DFT results

initially bare α-Al2O3(0001), then modified (added HCl: 0.7 per nm²), recoil ejection of Cl from the surface, chlorine at the very top of the slab, attached through 1 Cl–Al bond, recoiling perpendicularly outward, 0 K, 1.37 nm² cell
functional: r2SCAN molecular dynamics
remark: not checked against measurements; it probably comes clear as an ion, and the cost of making it neutral is counted; from the kinematics of one elastic head-on hit from behind, so not a sputtering threshold
lowest helium ion kinetic energy that can impart the threshold recoil: 18.1 eV
lowest neon ion kinetic energy that can impart the threshold recoil: 7.12 eV
lowest argon ion kinetic energy that can impart the threshold recoil: 6.61 eV
lowest krypton ion kinetic energy that can impart the threshold recoil: 7.88 eV
lowest xenon ion kinetic energy that can impart the threshold recoil: 9.84 eV
threshold electron energy for knock-on ejection: 97.2 keV